1. rhombohedral Cd6ZnS7 [R3], neutral vacancy on the S sublattice (site 1 of 3), 28-atom simulation cell: PBEsol mean radial displacement of the defect's first coordination shell (positive outward) -0.246 Å, largest host-atom relaxation distance 0.583 Å